{"compound": "Ga3PAs2", "space_group": "C2/c", "method": "GFN1-xTB (tight binding)", "remark": "doubtful", "E − E(C2/m order, 56% unlike pairs) [meV atom⁻¹]": -0.614}